Simulation summary

According to DFT-HSE06, Hg3STeSe [P2_1] (remark: doubtful: it includes the strain energy of another functional's geometry) has an energy of mixing from Hg3SSe2 and Hg3STe2 in the Cmc21 structure of 2.893 meV/atom.